Compound	System	Theory	Remark	Minimum bond distance r_min(Mg–O) [Å]	Longest Mg–O bond length [Å]	Mg(surface)-N(adsorbate) bond distance [Å]
bare MgO(100)	surface Mg atom (bonded to 5 O, and to N of the adsorbate; level with the adsorbate-free surface's top heavy atom) beside reacted trisilylamine (rearranged), coverage 0.71 per nm²	r2SCAN+rVV10	other products may be lower	1.98	2.40	2.15